[r2SCAN+rVV10] bare (100) face of TiN, reaction Mo(cht)(CO)3 → Mo(cht)(CO)2* + CO* (Mo(cht)(CO)3 = tricarbonyl(cycloheptatriene)molybdenum) at a full inhibitor layer of acetylacetone (enol) (bound by Hacac → C5H7O2* + ½ H2; 3.4 per nm²), slab cell with a surface area of 1.78 nm² (remark: not checked against measurements; from a constrained structure, not a true saddle): transition-state energy relative to the separated reactants = 3.61 eV, shift of the transition-state energy by the inhibitor, inhibited less uninhibited surface, each at its best site = 4.66 eV
[transition-state theory on rev-vdW-DF2//r2SCAN+rVV10] chlorinated monoclinic HfO2(-111), with 2.3 terminal Cl and 6.9 bridging Cl per nm², reaction Cl* + HfCp(NMe2)3 → NMe2* + Hf(C5H5)Cl(NMe2)2 (HfCp(NMe2)3 = (cyclopentadienyl)tris(dimethylamido)hafnium), 1.31 nm² cell, gas at 10 Pa (remark: this method missed its lab check on sticking probabilities; includes the strain of a crowded layer): base-10 logarithm of the per-site net rate in s⁻¹ at 150 °C, assuming no competing reactions = -19.9, base-10 logarithm of the per-site net rate in s⁻¹ at 250 °C, assuming no competing reactions = -16.9, base-10 logarithm of the per-site net rate in s⁻¹ at 350 °C, assuming no competing reactions = -14.8, base-10 logarithm of the per-site net rate in s⁻¹ at 450 °C, assuming no competing reactions = -13.3
[transition-state theory on optB88-vdW//r2SCAN+rVV10] clean (110) surface of tungsten, reaction [C6H6N]* + HfCp2Cl2 → Cl* + [C6H6N]Hf(C5H5)2Cl* (HfCp2Cl2 = dichlorobis(cyclopentadienyl)hafnium) at a full inhibitor layer of aniline (bound by aniline → C6H6N* + ½ H2; 2.7 per nm²), less one molecule per cell,, 10 Pa gas pressure, 1.48 nm² cell (remark: not checked against measurements; from a constrained structure, not a true saddle; the product can fall back, so it assumes a further step that takes 1 s; with estimated vibrations): base-10 logarithm of the per-site net rate in s⁻¹ at 150 °C, assuming no competing reactions = -4.1, base-10 logarithm of the per-site net rate in s⁻¹ at 250 °C, assuming no competing reactions = -4.4, base-10 logarithm of the per-site net rate in s⁻¹ at 350 °C, assuming no competing reactions = -6.0
[r2SCAN+rVV10] clean (111) surface of copper, reaction Hf(NMe2)4 → C8H23HfN4* + H* (by C-H scission; Hf(NMe2)4 = tetrakis(dimethylamido)hafnium) at a full inhibitor layer of 1,3-diisopropylimidazol-2-ylidene (bound by IiPr → IiPr*; 1.3 per nm²), less one molecule per cell,, slab cell with a surface area of 1.48 nm² (remark: not checked against measurements; no path to this product was searched): ΔE_rxn (separated reactants → adsorbed products) = -1.37 eV
[transition-state theory on optB88-vdW//r2SCAN+rVV10] clean (0001) surface of ruthenium, bis(ethylcyclopentadienyl)ruthenium adsorbed on a full inhibitor layer of (dimethylamino)dimethyl(octyl)silane (bound by SiMe2(nOct)(NMe2) → SiC12H28N* + ½ H2; 1.9 per nm²), less one molecule per cell,, slab cell with a surface area of 1.57 nm² (remark: not checked against measurements; the reference layer relaxed to a lower form; with estimated vibrations): E_a(molecular desorption, 250 °C) in the Arrhenius rate law = 1.28 eV, log10 k_des (k_des in s⁻¹) for desorption of the intact molecule at 150 °C = 3.0, log10 k_des (k_des in s⁻¹) for desorption of the intact molecule at 250 °C = 5.9, log10 k_des (k_des in s⁻¹) for desorption of the intact molecule at 350 °C = 7.9
[transition-state theory on ωB97M-V//r2SCAN+rVV10] OH-terminated amorphous SiO2 (4.1 OH nm⁻²), bis(ethylcyclopentadienyl)ruthenium adsorbed on a full inhibitor layer of phenol (bound by phenol + OH* → C6H5O* + H2O; 4.1 per nm²), less one molecule per cell,, 10 Pa gas pressure, 1.45 nm² cell (remark: not checked against measurements; one patch of a glass that a learned potential made; the slab has a lower form; with estimated vibrations): log10 of the equilibrium site occupancy (fraction of sites) by the intact molecule at 250 °C, neglecting reactions = -4.8
[transition-state theory on r2SCAN+rVV10] H-passivated Si(100)-2×1 with each dimer atom bonded to one H, reaction MoO2(acac)2 → MoC10H14O5* + O* (MoO2(acac)2 = bis(acetylacetonato)dioxomolybdenum), 10 Pa gas pressure, 2.36 nm² cell (remark: this method missed its lab check on sticking probabilities; other bonds change too; the product can fall back, so it assumes a further step that takes 1 s): base-10 logarithm of the per-site net rate in s⁻¹ at 150 °C, assuming no competing reactions = -1.2, base-10 logarithm of the per-site net rate in s⁻¹ at 250 °C, assuming no competing reactions = -1.6, base-10 logarithm of the per-site net rate in s⁻¹ at 350 °C, assuming no competing reactions = -3.3, base-10 logarithm of the per-site net rate in s⁻¹ at 450 °C, assuming no competing reactions = -4.9
[transition-state theory on ωB97M-V//r2SCAN+rVV10] hydroxylated wz-ZnO(0001) slab with a bridging OH surface density of 5.6 nm⁻², reaction Ru(tmm)(CO)3 → Ru(tmm)(CO)2* + CO (Ru(tmm)(CO)3 = tricarbonyl(trimethylenemethane)ruthenium) at a full inhibitor layer of (dimethylamino)trimethylsilane (bound by SiMe3(NMe2) + H* → SiC3H9* + C2H7N; 2.8 per nm²), less one molecule per cell,, 10 Pa gas pressure, 1.44 nm² cell (remark: not checked against measurements; from a constrained structure, not a true saddle; the polar slab has an unscreened field; with estimated vibrations): base-10 logarithm of the unimolecular rate constant from the adsorbed state in s⁻¹ at 250 °C = -4.5